Calculated properties

According to LDA, Ni$_4$N (space group Pm$\bar{3}$m) ((110) biaxial strain, ε = -0.5%) has a net spin moment of 0.2 Bohr magnetons per atom.